Relaxed structures from a DFT study of COOH adsorbed on Ru(0001) precovered with 1.3 dmpd per nm²

They can include metastable forms and reference structures, such as a clean host or a free molecule. Learned potentials proposed many of the starting structures, and made any amorphous part.

A slab (C15H23O2Ru100), relaxed in rev-vdW-DF2 with the first 50 atoms held:
140
Lattice="13.5531 0 0 -6.7765 11.7373 0 0 0 25" pbc="T T F"
Ru 0 1.565 6
Ru 2.711 1.565 6
Ru 5.421 1.565 6
Ru 8.132 1.565 6
Ru 10.842 1.565 6
Ru -1.355 3.912 6
Ru 1.355 3.912 6
Ru 4.066 3.912 6
Ru 6.777 3.912 6
Ru 9.487 3.912 6
Ru -2.711 6.26 6
Ru 0 6.26 6
Ru 2.711 6.26 6
Ru 5.421 6.26 6
Ru 8.132 6.26 6
Ru -4.066 8.607 6
Ru -1.355 8.607 6
Ru 1.355 8.607 6
Ru 4.066 8.607 6
Ru 6.776 8.607 6
Ru -5.421 10.955 6
Ru -2.711 10.955 6
Ru 0 10.955 6
Ru 2.711 10.955 6
Ru 5.421 10.955 6
Ru 1.355 0.782 8.138
Ru 4.066 0.782 8.138
Ru 6.777 0.782 8.138
Ru 9.487 0.782 8.138
Ru 12.198 0.782 8.138
Ru 0 3.13 8.138
Ru 2.711 3.13 8.138
Ru 5.421 3.13 8.138
Ru 8.132 3.13 8.138
Ru 10.843 3.13 8.138
Ru -1.355 5.477 8.138
Ru 1.355 5.477 8.138
Ru 4.066 5.477 8.138
Ru 6.777 5.477 8.138
Ru 9.487 5.477 8.138
Ru -2.711 7.825 8.138
Ru 0 7.825 8.138
Ru 2.711 7.825 8.138
Ru 5.421 7.825 8.138
Ru 8.132 7.825 8.138
Ru -4.066 10.172 8.138
Ru -1.355 10.172 8.138
Ru 1.355 10.172 8.138
Ru 4.066 10.172 8.138
Ru 6.777 10.172 8.138
Ru 1.347 3.909 10.226
Ru -2.714 6.257 10.247
Ru 5.417 6.263 10.247
Ru -2.717 10.964 10.233
Ru 0.002 1.573 10.277
Ru 2.717 1.57 10.277
Ru 5.421 1.561 10.277
Ru 8.134 1.558 10.263
Ru 10.836 1.554 10.264
Ru -1.351 3.907 10.29
Ru 4.059 3.913 10.264
Ru 6.773 3.915 10.29
Ru 9.492 3.909 10.272
Ru -0.003 6.272 10.291
Ru 2.722 6.251 10.28
Ru 8.141 6.258 10.282
Ru -4.055 8.605 10.283
Ru -1.355 8.616 10.264
Ru 1.358 8.605 10.278
Ru 4.075 8.603 10.28
Ru 6.779 8.604 10.275
Ru 2.706 10.948 10.254
Ru -5.429 10.952 10.279
Ru 0.004 10.952 10.266
Ru 5.418 10.957 10.271
Ru 1.337 0.765 12.32
Ru 4.093 0.78 12.336
Ru 6.795 0.796 12.33
Ru 12.238 0.754 12.324
Ru 0.012 3.114 12.343
Ru 5.447 3.085 12.346
Ru 8.105 3.144 12.316
Ru 10.851 3.09 12.345
Ru -1.342 5.458 12.346
Ru 1.348 5.495 12.338
Ru 0.051 7.834 12.346
Ru 2.681 7.856 12.332
Ru 8.127 7.858 12.321
Ru -4.09 10.179 12.35
Ru 1.394 10.186 12.329
Ru 4.073 10.159 12.328
Ru 6.782 10.168 12.333
Ru 9.498 0.791 12.424
Ru 2.707 3.097 12.428
Ru 6.817 5.476 12.362
Ru 9.45 5.455 12.352
Ru 5.43 7.869 12.366
Ru -1.329 10.192 12.421
Ru 4.084 5.514 12.473
Ru -2.726 7.786 12.471
C 1.564 3.982 14.118
C -2.667 6.194 14.073
C 5.45 6.241 14.096
C -2.629 10.684 14.152
C 9.971 1.486 14.271
H 1.441 5.111 14.263
H 6.397 5.645 14.343
H -1.669 5.657 14.295
H -3.666 10.227 14.287
O 10.568 2.592 14.436
C 4.069 4.217 14.376
H 10.063 5.528 14.449
C -1.577 8.393 14.352
C 2.847 3.42 14.545
H 5.006 3.623 14.527
H 5.6 7.296 14.452
H -0.589 7.875 14.483
C -1.492 9.849 14.533
H 0.671 3.484 14.557
C 4.199 5.646 14.586
C -2.747 7.567 14.586
H -2.634 11.693 14.601
H 2.476 11.725 15.122
H 3.239 7.487 15.189
H 8.739 7.514 15.216
H 2.081 1.546 15.323
H 0.521 9.88 15.309
H -0.288 11.472 15.31
O 9.677 0.825 15.411
H 3.844 1.784 15.533
C 2.866 2.288 15.539
C 3.359 6.45 15.545
C -0.443 10.393 15.469
C -3.841 7.896 15.569
H 2.362 6.024 15.709
H -3.943 8.97 15.761
H 3.869 6.484 16.525
H -3.615 7.406 16.533
H -0.743 10.233 16.522
H 2.703 2.678 16.561

A slab (C15H23O2Ru100), relaxed in rev-vdW-DF2 with the first 50 atoms held:
140
Lattice="13.5531 0 0 -6.7765 11.7373 0 0 0 25" pbc="T T F"
Ru 0 1.565 6
Ru 2.711 1.565 6
Ru 5.421 1.565 6
Ru 8.132 1.565 6
Ru 10.842 1.565 6
Ru -1.355 3.912 6
Ru 1.355 3.912 6
Ru 4.066 3.912 6
Ru 6.777 3.912 6
Ru 9.487 3.912 6
Ru -2.711 6.26 6
Ru 0 6.26 6
Ru 2.711 6.26 6
Ru 5.421 6.26 6
Ru 8.132 6.26 6
Ru -4.066 8.607 6
Ru -1.355 8.607 6
Ru 1.355 8.607 6
Ru 4.066 8.607 6
Ru 6.776 8.607 6
Ru -5.421 10.955 6
Ru -2.711 10.955 6
Ru 0 10.955 6
Ru 2.711 10.955 6
Ru 5.421 10.955 6
Ru 1.355 0.782 8.138
Ru 4.066 0.782 8.138
Ru 6.777 0.782 8.138
Ru 9.487 0.782 8.138
Ru 12.198 0.782 8.138
Ru 0 3.13 8.138
Ru 2.711 3.13 8.138
Ru 5.421 3.13 8.138
Ru 8.132 3.13 8.138
Ru 10.843 3.13 8.138
Ru -1.355 5.477 8.138
Ru 1.355 5.477 8.138
Ru 4.066 5.477 8.138
Ru 6.777 5.477 8.138
Ru 9.487 5.477 8.138
Ru -2.711 7.825 8.138
Ru 0 7.825 8.138
Ru 2.711 7.825 8.138
Ru 5.421 7.825 8.138
Ru 8.132 7.825 8.138
Ru -4.066 10.172 8.138
Ru -1.355 10.172 8.138
Ru 1.355 10.172 8.138
Ru 4.066 10.172 8.138
Ru 6.777 10.172 8.138
Ru -4.061 8.61 10.226
Ru 4.07 8.601 10.231
Ru -0.004 1.564 10.273
Ru 2.714 1.576 10.27
Ru 5.42 1.557 10.253
Ru 8.12 1.56 10.288
Ru 10.848 1.562 10.277
Ru -1.359 3.907 10.277
Ru 1.357 3.914 10.278
Ru 4.069 3.908 10.271
Ru 6.779 3.913 10.271
Ru 9.493 3.912 10.251
Ru -2.721 6.252 10.281
Ru -0.001 6.258 10.281
Ru 2.706 6.255 10.287
Ru 5.417 6.261 10.277
Ru 8.14 6.274 10.276
Ru -1.347 8.612 10.277
Ru 1.355 8.614 10.285
Ru 6.779 8.603 10.27
Ru -5.417 10.947 10.274
Ru 2.718 10.945 10.261
Ru -2.723 10.956 10.283
Ru -0.009 10.953 10.251
Ru 5.416 10.956 10.273
Ru 1.35 0.78 12.335
Ru 4.015 0.79 12.319
Ru 9.503 0.776 12.331
Ru 12.224 0.799 12.329
Ru 0.006 3.123 12.336
Ru 2.679 3.109 12.329
Ru -1.31 5.485 12.33
Ru 1.333 5.48 12.332
Ru 6.774 5.511 12.321
Ru -2.681 7.83 12.34
Ru -0.005 7.778 12.325
Ru 2.702 7.816 12.341
Ru 5.434 7.836 12.325
Ru -4.065 10.202 12.346
Ru 6.782 10.197 12.316
Ru 6.753 0.819 12.362
Ru 8.136 3.096 12.352
Ru 10.873 3.091 12.365
Ru 5.397 3.15 12.41
Ru 4.07 5.46 12.359
Ru 8.123 7.857 12.444
Ru -1.38 10.176 12.357
Ru 4.098 10.177 12.424
Ru 9.518 5.438 12.482
Ru 1.314 10.173 12.466
C 9.502 3.864 14.106
C -4.091 8.362 14.141
C 3.884 8.795 14.15
C -0.038 10.983 14.079
H 6.779 0.37 14.321
H 8.51 3.352 14.349
C 5.024 3.882 14.267
H -3.042 7.913 14.256
H 2.975 8.117 14.281
O 4.448 4.996 14.448
C 8.444 6.058 14.386
H -1.031 10.592 14.441
C 2.4 10.829 14.358
H 9.207 0.206 14.49
H 10.336 3.195 14.455
H 7.47 5.538 14.547
C 3.713 10.196 14.533
C 9.623 5.242 14.593
C 8.354 7.512 14.563
H 4.754 8.282 14.598
H -4.079 9.373 14.595
C 1.107 10.214 14.582
H 5.8 2.409 15.112
H -1.847 5.156 15.173
H 0.026 8.442 15.186
H 11.429 0.225 15.342
H 5.719 10.549 15.273
O 5.398 3.253 15.407
H 7.167 9.091 15.438
C -2.803 5.572 15.536
H 6.429 7.461 15.543
C 0.843 9.089 15.549
C 4.687 10.867 15.468
C 7.375 8.023 15.585
H -2.671 6.649 15.693
H 1.72 8.458 15.733
H 10.537 5.117 16.521
H 0.532 9.517 16.519
H 4.438 10.635 16.521
H 7.788 7.89 16.603

A slab (C15H23O2Ru100), relaxed in rev-vdW-DF2 with the first 50 atoms held:
140
Lattice="13.5531 0 0 -6.7765 11.7373 0 0 0 25" pbc="T T F"
Ru 0 1.565 6
Ru 2.711 1.565 6
Ru 5.421 1.565 6
Ru 8.132 1.565 6
Ru 10.842 1.565 6
Ru -1.355 3.912 6
Ru 1.355 3.912 6
Ru 4.066 3.912 6
Ru 6.777 3.912 6
Ru 9.487 3.912 6
Ru -2.711 6.26 6
Ru 0 6.26 6
Ru 2.711 6.26 6
Ru 5.421 6.26 6
Ru 8.132 6.26 6
Ru -4.066 8.607 6
Ru -1.355 8.607 6
Ru 1.355 8.607 6
Ru 4.066 8.607 6
Ru 6.776 8.607 6
Ru -5.421 10.955 6
Ru -2.711 10.955 6
Ru 0 10.955 6
Ru 2.711 10.955 6
Ru 5.421 10.955 6
Ru 1.355 0.782 8.138
Ru 4.066 0.782 8.138
Ru 6.777 0.782 8.138
Ru 9.487 0.782 8.138
Ru 12.198 0.782 8.138
Ru 0 3.13 8.138
Ru 2.711 3.13 8.138
Ru 5.421 3.13 8.138
Ru 8.132 3.13 8.138
Ru 10.843 3.13 8.138
Ru -1.355 5.477 8.138
Ru 1.355 5.477 8.138
Ru 4.066 5.477 8.138
Ru 6.777 5.477 8.138
Ru 9.487 5.477 8.138
Ru -2.711 7.825 8.138
Ru 0 7.825 8.138
Ru 2.711 7.825 8.138
Ru 5.421 7.825 8.138
Ru 8.132 7.825 8.138
Ru -4.066 10.172 8.138
Ru -1.355 10.172 8.138
Ru 1.355 10.172 8.138
Ru 4.066 10.172 8.138
Ru 6.777 10.172 8.138
Ru 4.074 3.916 10.232
Ru -2.707 10.949 10.248
Ru -0.009 1.566 10.267
Ru 2.713 1.575 10.264
Ru 5.41 1.559 10.278
Ru 8.123 1.56 10.273
Ru 10.843 1.562 10.273
Ru -1.364 3.913 10.278
Ru 1.357 3.902 10.279
Ru 6.786 3.918 10.275
Ru 9.482 3.915 10.264
Ru 2.717 6.243 10.251
Ru -2.71 6.251 10.253
Ru 0.003 6.264 10.293
Ru 5.409 6.263 10.279
Ru 8.132 6.262 10.277
Ru -4.069 8.607 10.271
Ru -1.345 8.607 10.276
Ru 1.363 8.602 10.272
Ru 4.068 8.605 10.26
Ru 6.772 8.606 10.276
Ru 2.708 10.949 10.282
Ru -5.42 10.955 10.282
Ru -0.005 10.956 10.284
Ru 5.421 10.954 10.285
Ru 1.306 0.788 12.342
Ru 6.788 0.787 12.32
Ru 9.481 0.767 12.347
Ru 12.234 0.757 12.335
Ru 0.005 3.128 12.327
Ru 5.445 3.137 12.34
Ru 8.1 3.096 12.344
Ru -1.3 5.473 12.349
Ru 1.322 5.47 12.323
Ru 6.744 5.497 12.323
Ru -2.703 7.806 12.344
Ru -0.019 7.81 12.328
Ru 5.425 7.81 12.335
Ru -1.345 10.139 12.345
Ru 4.111 10.185 12.326
Ru 6.773 10.168 12.337
Ru 2.694 3.146 12.434
Ru 10.844 3.093 12.416
Ru 4.071 5.505 12.355
Ru 9.434 5.504 12.448
Ru 2.701 7.842 12.413
Ru 8.11 7.855 12.352
Ru -4.085 10.167 12.355
Ru 1.352 10.176 12.369
Ru 4.091 0.748 12.475
C 9.524 2.486 14.14
C 4.045 3.696 14.121
C -3.989 6.993 14.129
C -2.732 10.931 14.098
H 8.493 2.943 14.292
H 5.092 3.249 14.259
H -2.978 7.474 14.348
C 2.337 8.581 14.267
H -3.727 10.423 14.346
C 3.005 1.406 14.392
C 10.609 4.759 14.369
O 1.652 9.631 14.449
H -1.896 10.263 14.444
H 2.023 0.896 14.549
C 10.664 3.308 14.541
H -1.96 5.265 14.531
H 8.755 7.649 14.525
C 4.176 0.574 14.584
H 9.512 1.466 14.581
C 2.928 2.862 14.555
H 4.061 4.715 14.563
C 9.442 5.596 14.569
H 3.335 7.24 15.092
H 6.257 0.435 15.155
H 11.913 1.68 15.24
H 7.369 5.698 15.174
H 1.678 4.462 15.321
H -0.919 3.308 15.39
O 2.795 8 15.397
C 5.318 0.891 15.515
C 11.699 2.736 15.47
H 1.007 2.82 15.515
C 1.931 3.412 15.539
C 8.324 5.273 15.529
H 5.482 1.966 15.65
H 8.185 4.199 15.694
H 5.1 0.462 16.511
H 11.349 2.802 16.518
H 8.553 5.729 16.51
H 2.338 3.356 16.567

A slab (C15H23O2Ru100), relaxed in rev-vdW-DF2 with the first 50 atoms held:
140
Lattice="13.5531 0 0 -6.7765 11.7373 0 0 0 25" pbc="T T F"
Ru 0 1.565 6
Ru 2.711 1.565 6
Ru 5.421 1.565 6
Ru 8.132 1.565 6
Ru 10.842 1.565 6
Ru -1.355 3.912 6
Ru 1.355 3.912 6
Ru 4.066 3.912 6
Ru 6.777 3.912 6
Ru 9.487 3.912 6
Ru -2.711 6.26 6
Ru 0 6.26 6
Ru 2.711 6.26 6
Ru 5.421 6.26 6
Ru 8.132 6.26 6
Ru -4.066 8.607 6
Ru -1.355 8.607 6
Ru 1.355 8.607 6
Ru 4.066 8.607 6
Ru 6.776 8.607 6
Ru -5.421 10.955 6
Ru -2.711 10.955 6
Ru 0 10.955 6
Ru 2.711 10.955 6
Ru 5.421 10.955 6
Ru 1.355 0.782 8.138
Ru 4.066 0.782 8.138
Ru 6.777 0.782 8.138
Ru 9.487 0.782 8.138
Ru 12.198 0.782 8.138
Ru 0 3.13 8.138
Ru 2.711 3.13 8.138
Ru 5.421 3.13 8.138
Ru 8.132 3.13 8.138
Ru 10.843 3.13 8.138
Ru -1.355 5.477 8.138
Ru 1.355 5.477 8.138
Ru 4.066 5.477 8.138
Ru 6.777 5.477 8.138
Ru 9.487 5.477 8.138
Ru -2.711 7.825 8.138
Ru 0 7.825 8.138
Ru 2.711 7.825 8.138
Ru 5.421 7.825 8.138
Ru 8.132 7.825 8.138
Ru -4.066 10.172 8.138
Ru -1.355 10.172 8.138
Ru 1.355 10.172 8.138
Ru 4.066 10.172 8.138
Ru 6.777 10.172 8.138
Ru 4.074 3.916 10.23
Ru -2.706 6.255 10.248
Ru 6.773 8.592 10.242
Ru -2.703 10.954 10.25
Ru -0.014 1.569 10.271
Ru 2.714 1.579 10.27
Ru 5.412 1.559 10.276
Ru 8.127 1.55 10.278
Ru 10.847 1.564 10.282
Ru -1.358 3.914 10.276
Ru 1.355 3.906 10.279
Ru 6.782 3.911 10.279
Ru 9.487 3.906 10.272
Ru -0.005 6.263 10.294
Ru 2.709 6.251 10.276
Ru 5.414 6.262 10.287
Ru 8.121 6.265 10.268
Ru -4.08 8.602 10.269
Ru -1.341 8.608 10.278
Ru 1.353 8.602 10.276
Ru 4.07 8.609 10.277
Ru -0.006 10.947 10.276
Ru 5.425 10.945 10.27
Ru -5.423 10.951 10.263
Ru 2.714 10.95 10.287
Ru 9.468 0.743 12.332
Ru 1.346 0.812 12.32
Ru 6.801 0.767 12.326
Ru 0 3.141 12.328
Ru 5.445 3.135 12.344
Ru 8.111 3.095 12.345
Ru -1.332 5.487 12.347
Ru 1.321 5.483 12.332
Ru 6.757 5.496 12.322
Ru -2.74 7.834 12.333
Ru 0.025 7.828 12.343
Ru 2.708 7.824 12.339
Ru 5.419 7.798 12.329
Ru 4.042 10.14 12.329
Ru -4.065 10.174 12.331
Ru 1.356 10.166 12.34
Ru 12.222 0.751 12.37
Ru 2.695 3.149 12.425
Ru 10.824 3.112 12.432
Ru 4.065 5.506 12.353
Ru 9.461 5.476 12.371
Ru 8.176 7.829 12.376
Ru -1.318 10.146 12.361
Ru 6.76 10.166 12.394
Ru 4.096 0.749 12.484
C 4.017 3.706 14.129
C -2.731 10.935 14.119
C 9.555 2.687 14.203
C -4.076 7.326 14.2
H 8.49 3.09 14.282
H 5.064 3.263 14.265
C 10.513 5.047 14.333
H -3.011 7.71 14.349
H -3.728 10.431 14.347
C 6.383 10.802 14.273
C 2.992 1.405 14.383
O 12.518 0.151 14.464
H 2.011 0.89 14.533
C 2.902 2.861 14.546
H -2.058 5.578 14.456
C 9.35 5.884 14.513
H -1.903 10.269 14.476
C 4.165 0.58 14.596
C 10.627 3.599 14.559
H 4.019 4.726 14.568
H 9.594 1.696 14.688
H 8.826 7.992 14.795
H 7.245 5.91 15.031
H 6.242 0.487 15.184
H 1.649 4.457 15.308
H 0.937 2.824 15.417
H -0.969 3.768 15.432
C 8.2 5.516 15.422
O 6.793 10.157 15.391
C 5.289 0.913 15.543
H 11.929 2.104 15.452
C 1.872 3.397 15.504
C 11.672 3.165 15.553
H 8.092 4.438 15.583
H 5.426 1.99 15.69
H 6.457 10.671 16.161
H 8.369 5.986 16.409
H 5.071 0.467 16.531
H 2.231 3.3 16.547
H 11.295 3.34 16.579
